First-principles data

We ran PBEsol ΔSCF on r²SCAN+rVV10 geometries on a surface Ga atom (bonded to 4 O, and to N of the adsorbate; 1.1 Å below the adsorbate-free surface's top heavy atom) beside the adsorbed product of the step O-In(NMe2)2* + H2O → O-In(NMe2)(OH)* + HNMe2 (earlier: In(NMe2)3 monomer binds at O-H and loses NMe2 as HNMe2) on amorphous InGaZnO₄ surface with OH at an areal density of 6.9 nm⁻² (coverage 0.86 per nm²) (remark: its lab check passed, but had no case like this; one small patch, and a learned potential made the glass; the surface is metastable, as it has a lower form; the product may have lower forms) and found that its Ga 2p3/2 BE shift from the substrate signal is 0.18 eV. We ran transition-state theory on HSE06-D3(BJ)//r²SCAN+rVV10 on the reaction CF3COOH → O2CCF3* + H* (opening one of the surface's Si-O bonds) on methylated amorphous SiO₂ with 2.8 Si-CH₃/nm² and 1.4 OH/nm² (model of SiOCH) (1.45 nm² cell, gas at 10 Pa) (remark: r2SCAN+rVV10 missed its lab check on sticking probabilities; one patch of a glass that a learned potential made; the slab may have a lower form; with estimated vibrations) and found that its decadic logarithm of the rate coefficient in s⁻¹ for reaction out of the adsorbed state at 250 °C is -4.0. We ran LAK on r²SCAN geometries on an In atom (neighbours O at 2.15, 2.17, 2.18, 2.19 and 2.20 Å; nearest metal Ga at 3.06 Å; 4.1 Å from the defect) at an O vacancy (charge +1; the missing O was bonded to 1 In and 2 Ga; nearest metals In at 1.6 Å, Ga at 2.6 Å, Ga at 3.1 Å, Zn at 3.3 Å and Ga at 3.4 Å) in amorphous In-Ga-Zn oxide (In:Ga:Zn = 1:4:1) (remark: a learned potential made the glass; this form is never the stable one in HSE06) and found that its l = 0 component of the spin population in the atom's PAW augmentation sphere is 0.004 electrons, its p-electron spin moment of the atom within its PAW sphere is -0.001 electrons and its atomic d spin population ρd within the PAW radius is 0.001 electrons. We ran harmonic transition-state theory on r²SCAN+rVV10//rev-vdW-DF2 on the bond-breaking step MoOF* → MoF* + O* on carbon-precovered molybdenum (110), 8.9 C nm⁻² (1.12 nm² cell) (remark: the same calculation in rev-vdW-DF2 missed its lab check on clean surfaces' barriers; the surface itself rearranges; the layer rearranges into a higher form than its reference, and a lower one may exist; an adsorbed state may be short-lived; the layer has a lower arrangement that the search missed; may include a further rebuilding of the surface) and found that its base-10 logarithm of the forward reaction rate constant in s⁻¹ at 200 °C is 9.7, its base-10 logarithm of the forward reaction rate constant in s⁻¹ at 300 °C is 10.2 and its base-10 logarithm of the forward reaction rate constant in s⁻¹ at 400 °C is 10.6. When the reaction C2H2* + O* → CHC* + OH* on W(110) is calculated with rev-vdW-DF2 (remark: not checked against measurements), the ΔrE for separately adsorbed species is 1.28 eV. We ran r²SCAN with semicore states on an In atom (bonded to 7 O at 2.10 to 2.59 Å) in amorphous In-Ga-Zn-O (In:Ga:Zn = 5:1:6) (defect-free, quenched sample 2) (remark: such values missed their lab check, which had only other elements; a learned potential made the glass) and found that its ¹¹⁵In C_Q is -193 MHz. When iPrOH adsorbed on a free monolayer of MoS2 (coverage 0.72 per nm², intact) is calculated with rev-vdW-DF2//r²SCAN+rVV10 (remark: not checked against measurements), the E_ads (negative for stable adsorption) is -0.32 eV. We ran scalar-relativistic r²SCAN on a free pair of neutral helium and cobalt atoms (lowest electronic state found, spin-unrestricted) and found that its ⟨S^2⟩ at 2 Å separation is 3.76, its ⟨S^2⟩ at 2.2 Å separation is 3.75, its ⟨S^2⟩ at 2.4 Å separation is 3.75, its ⟨S^2⟩ at 2.6 Å separation is 3.75 and its ⟨S^2⟩ at 2.8 Å separation is 3.75.